Crystal & System & Method & Remark & Initial-state ⟨E$_B$(defect) − E$_B$(no defect)⟩ for the O 1s level of the same atoms [eV] \\
\hline
amorphous 1:3:2 indium-gallium-zinc oxide & 21 O atoms (those within 4 Å of the defect) at an O vacancy with one H 3.8 Å away (charge -1; as H on metal; the missing O was bonded to 3 Ga; the metals nearest to the vacant site are Ga at 1.4 Å, In at 2.1 Å, Zn at 2.4 Å, Ga at 3.3 Å and Ga at 3.4 Å) & r²SCAN & not checked against measurements; a learned potential made the glass; metals trap two of the electrons, and in HSE06 such forms are almost never as stable as charge +1; without the cell's charged background, about 0.2 eV higher per unit of positive charge & -0.22 \\